Calculated properties

SrPd2Al [P63/mmc] was studied in SCAN, where its formation energy equals -0.86 eV per atom. Within MACE-MPA-0 (machine-learned potential), RbAgH2I4 [I222] is found to have a volume of 36.3 Å³ per atom. Within DFT (PBEsol), Hf4AlPb [I422] is found to have an elastic constant C33 of 232.5 GPa, an elastic constant C44 of 85.68 GPa, a Poisson's ratio (Hill average) of 0.265, a longitudinal speed of sound in a polycrystal of 4.076 km/s, a transverse speed of sound in a polycrystal of 2.306 km/s and an elastic Debye temperature of 276.4 K. Na2HgSiSSe3 [Cm] was studied in PET-OMAD-S (machine-learned potential), where its lowest optical phonon at the zone centre (negative if imaginary) equals 46.44 cm⁻¹. ReFe2Ni [P4/mmm, #123] (at a pressure of 2.5 GPa) was studied in r2SCAN meta-GGA (remark: doubtful: two programs disagree under PBEsol), where its density of states within about 0.2 eV of the Fermi level equals 1.188 states/eV per atom. Within r2SCAN meta-GGA, BeMg3Se2Te2 [Pmm2, #25] is found to have a volume of 27.2 Å³ per atom. Within PET-OMAD-S (machine-learned potential), ordered Mg0.75Hg0.25S [P-43m, #215] (uniaxial [001] strain of -1.5%) is found to have a volume of 23.1 Å³ per atom. Within PBEsol+SOC, FePt2In [P4/mmm, #123] (remark: not the ground state) is found to have a density of states within about 0.2 eV of the Fermi level of 0.704 states/eV per atom, a largest spin moment on one atom of 2.968 μB and a largest orbital moment on one atom, in size of 0.061 μB. Within HSE06 hybrid DFT, Cs2BiOF5 [I4mm] (on the lattice of Cs2VOF5) is found to have a calculated band gap of 3.50 eV. Within evGW0@r2SCAN, Sr2Ca4TeSe5 [C2] is found to have a calculated smallest direct gap of 4.341 eV. Sc2GeSe [P63/mmc] was studied in WC, where its density of states within about 0.2 eV of the Fermi level equals 0.251 states/eV per atom. HfMoSi2C4 [P3m1, #156] (-1% biaxial strain parallel to (0001)) was studied in r2SCAN meta-GGA, where its lowest optical phonon at the zone centre (negative if imaginary) equals 31.79 cm⁻¹. Within r2SCAN meta-GGA, Rb2InBiCl6 [R3] is found to have a formation energy of -1.59 eV per atom. Within r2SCAN meta-GGA, Hf2V3Pt [R-3m, #166] (uniaxial [0001] strain of -1.5%) is found to have a volume of 16.2 Å³ per atom. Within r2SCAN meta-GGA, LaIrGe [P6_3/mmc, #194] is found to have a volume of 22.5 Å³ per atom. MgPb3SnS5 [R3m] (-2.4% uniaxial strain along [0001]) was studied in r2SCAN+SOC, where its volume equals 24.1 Å³ per atom.